Computed values

FeRh₃Al₂ (space group P4/mmm) / r2SCAN meta-GGA / μ_Fe: 3.42 μB
RhPd₄Pt₁₅ (space group P4/mmm) / r2SCAN meta-GGA / μ_Rh: 1.14 μB
KMn₂SnBr₈ (space group P3̄) / r2SCAN+U+rVV10 / μ_Mn: 4.33 μB / μ_Sn: -0.20 μB
Na₃MoCl₆ (space group P3̄1c) / r2SCAN+U+rVV10 / μ_Mo: 2.17 μB
K₃LaPu₂S₆ (space group C2/m) / r2SCAN+rVV10 / μ_Pu: 4.74 μB
Co5Zn (space group C2/m) / r2SCAN meta-GGA / μ_Zn: -0.05 μB
MnNi₅Te (space group P4/mmm) / r2SCAN meta-GGA / μ_Mn: 3.66 μB
Ta2NbCo9 (space group R-3m) / r2SCAN meta-GGA / μ_Ta: -0.27 μB / μ_Nb: -0.35 μB
MnNi₂ (space group C2/m) / r2SCAN meta-GGA / μ_Mn: 3.58 μB
Na₂RhH₂F₈ (space group C2/m) / r2SCAN meta-GGA / μ_Rh: 0.58 μB
NiMnFeO₄ (space group Imma) / r2SCAN+U / μ_Ni: 1.65 μB / μ_Mn: 3.26 μB / μ_Fe: -3.73 μB
Na4Sc3VTe8 (space group R-3m) / r2SCAN+rVV10 / μ_V: 2.10 μB
SrCa3Ni (space group P-1) / r2SCAN+rVV10 / μ_Ni: 0.06 μB
AlRuF₆ (space group R3̄) / r2SCAN meta-GGA / μ_Ru: 0.65 μB
La₈CoIr₃ (space group R3̄m) / r2SCAN+rVV10 / μ_Co: -0.08 μB
RbMn2PuBr8 (space group P-3) / r2SCAN+U / μ_Mn: 4.37 μB / μ_Pu: 4.85 μB
Rb₄LiCd₃F₁₂ (space group Im3̄m) / r2SCAN meta-GGA / μ_Cd: 0.08 μB
Na₂AgPdBr₆ (space group P1) / r2SCAN+rVV10 / μ_Pd: 0.59 μB
FeRh₄ZnAl₂ (space group P4/mmm) / r2SCAN meta-GGA / μ_Fe: 3.43 μB / μ_Rh: 0.34 μB
Sr₃CoRhO₆ (space group C2/c) / r2SCAN+U / μ_Co: 2.63 μB / μ_Rh: 0.52 μB
Co5Si3 (space group P63/mcm) / r2SCAN meta-GGA / μ_Si: -0.03 μB
Ba2Cu3O4Cl2 (space group I4/mmm) / r2SCAN+U / μ_O: 0.08 μB
ScZr2Si2 (space group P4/mbm) / r2SCAN meta-GGA / μ_Sc: 0.18 μB / μ_Zr: 0.12 μB
TlMn(PO₄)₂ (space group R3̄) / r2SCAN+U / μ_Tl: -0.08 μB / μ_Mn: 2.59 μB